DFT results

An O atom (bonded to 3 Ga; 3.55 Å from the defect) at an O vacancy holding one H (charge +1; as H on metal; the missing O was bonded to 1 In and 2 Ga; nearest metals Ga at 1.9 Å, In at 2.2 Å, Ga at 2.3 Å, Ga at 3.1 Å and Ga at 3.7 Å) in amorphous In-Ga oxide (In:Ga = 1:2) was studied in DFT-r2SCAN (remark: not checked against measurements; a learned potential made the glass; without the cell's charged background, about 0.2 eV higher per unit of positive charge; with the core hole its sign may differ), where its initial-state O 1s binding-energy shift (relative to its element's mean in the defect-free film) equals 0.53 eV and its initial-state O 1s binding-energy shift (relative to the same atom without the defect) equals 0.06 eV.

An O atom (in OS; bonded to S) of reacted SOCl2 (split into ClOS (on Ir and O) and Cl (on Ir)) on (111) surface of iridium with 25% of its fcc hollows occupied by oxygen in a 2×2 superstructure (coverage 0.98 per nm²) was studied in RPBE ΔSCF on r²SCAN+rVV10 geometries (remark: not checked against measurements; other products may be lower), where its core-level O 1s binding-energy shift (relative to O bonded to S in gaseous SOCl2, after adding the adsorbate-free surface's work function) equals -2.84 eV.

Within DFT-HSE06, a Na_Al center in cubic Al3 As4 In1 (space group P-43m) (an ordered alloy) is found to have a distance from the Na atom to its nearest neighbour, As (charge 0) of 2.72 Å, a displacement of the Na atom from the lattice site (charge 0) of 0.27 Å, a distance from the Na atom to its nearest neighbour, As (charge -1) of 2.68 Å, a displacement of the Na atom from the lattice site (charge -1) of 0.28 Å, a distance from the Na atom to its nearest neighbour, As (charge -2) of 2.66 Å and a displacement of the Na atom from the lattice site (charge -2) of 0.03 Å.

Within LAK + Landauer transport, the Ag-decorated Σ5 (310)[001] symmetric tilt grain boundary in bcc Mo (substituting for Mo, 1.27 solute atoms per nm²) (remark: the same calculation in r2SCAN missed its lab check on pure metals' clean boundaries; may not be converged) is found to have a specific resistance added to the clean boundary's of 0.2 fΩ m², a specific resistance of 0.904 fΩ m², a mean electron reflection probability of 51.6 % and a Landauer conductance per area of 0.5716 ×10¹⁵ S/m².

H diffusing through the bulk of bcc Nb was studied in RPBE (remark: the same calculation in r2SCAN missed its lab check), where its energy of the substitutional H above the most stable state of H there equals 2.34 eV and its energy of the interstitial H above the most stable state of H there equals 0.00 eV.

Within ωB97M-V/SMD//B3LYP-D4, the aqueous reaction HCl + TiF3(OSi(OH)3) → Si(OH)4 + TiF3Cl (undissociated molecules at 1 mol/L in pure water, no explicit solvent) (remark: checked against only a few measurements) is found to have a Gibbs energy of reaction at 25 °C of 1.2 kJ/mol and an electronic energy of reaction of 5.4 kJ/mol.

Within r²SCAN+rVV10, an SnS-type monolayer of SiGeSe2 (Si and Se above, Ge and Se below) (uniform polarization reversal at fixed lattice, s is the path length over all atoms) (remark: not checked against measurements; the gap closes away from the polar form, so it's sensitive to the k-mesh) is found to have an energy relative to the start at s = 2 Å of 481.9 meV per 4-atom cell, an energy relative to the start at s = 2.27 Å of 135.3 meV per 4-atom cell and an energy relative to the start at s = 2.51 Å of -0.1 meV per 4-atom cell.

Within DFT-r2SCAN, a Ga atom (bonded to 5 O; to 4 O without the defect; 2.42 Å from the defect) at interstitial H (charge -1; as a hydroxyl; nearest metals Ga at 2.3 Å, Ga at 2.4 Å, Ga at 2.4 Å, Zn at 2.7 Å and Ga at 3.1 Å) in amorphous Ga-Zn oxide (Ga:Zn = 5:1) (remark: not checked against measurements; a learned potential made the glass; metals trap two of the electrons; includes a lasting rearrangement of the glass; without the cell's charged background, about 0.2 eV higher per unit of positive charge; with the core hole its sign may differ) is found to have an initial-state Ga 1s binding-energy shift (relative to its element's mean in the defect-free film) of 0.09 eV and an initial-state Ga 1s binding-energy shift (relative to the same atom without the defect) of -0.12 eV.